Simulation summary

- CNH* dissociation to CN* + H* at the (321) surface of molybdenum: harmonic transition-state theory on RPBE//rev-vdW-DF2 log10 of the forward rate constant in s⁻¹ at 200 °C 3.1, log10 of the forward rate constant in s⁻¹ at 300 °C 4.9, log10 of the forward rate constant in s⁻¹ at 400 °C 6.2, log10 of the reverse rate constant in s⁻¹ at 300 °C, per site at unit coverages -3.0
- CCOH* dissociation to CCO* + H* at the (10-15) surface of ruthenium: harmonic transition-state theory on RPBE//rev-vdW-DF2 log10 of the forward rate constant in s⁻¹ at 200 °C 1.3, log10 of the forward rate constant in s⁻¹ at 300 °C 3.3, log10 of the forward rate constant in s⁻¹ at 400 °C 4.7, log10 of the reverse rate constant in s⁻¹ at 300 °C, per site at unit coverages -0.1
- the reaction CCHCHCHCO* → CCHCHCHC* + O* on Rh(111): harmonic transition-state theory on rev-vdW-DF2 (remark: this method missed its lab check on barriers) log10 of the forward rate constant in s⁻¹ at 200 °C -1.0, log10 of the forward rate constant in s⁻¹ at 300 °C 1.5, log10 of the forward rate constant in s⁻¹ at 400 °C 3.3, log10 of the reverse rate constant in s⁻¹ at 300 °C, per site at unit coverages -1.5
- reaction Ir(EtCp)* + O* → Ir* + cyclo[C(CH2CH3)(O)CHCHCHCH]* on Ir(111): harmonic transition-state theory on RPBE//rev-vdW-DF2 (remark: the saddle is only one stage's, and another may be higher; the barrier may be too low, as DFT didn't follow the whole path; DFT didn't follow the whole path) log10(kf/s⁻¹) at 200 °C, per site at unit coverages -18.6, log10(kf/s⁻¹) at 300 °C, per site at unit coverages -13.4, log10(kf/s⁻¹) at 400 °C, per site at unit coverages -9.8, log10 of the reverse rate constant in s⁻¹ at 300 °C, per site at unit coverages 2.9
- CH3CH* dissociation to CH3C* + H* at the (111) surface of copper: harmonic transition-state theory on rev-vdW-DF2 (remark: this method missed its lab check on barriers) log10 of the forward rate constant in s⁻¹ at 200 °C 6.0, log10 of the forward rate constant in s⁻¹ at 300 °C 7.2, log10 of the forward rate constant in s⁻¹ at 400 °C 8.1, log10 of the reverse rate constant in s⁻¹ at 300 °C, per site at unit coverages 7.9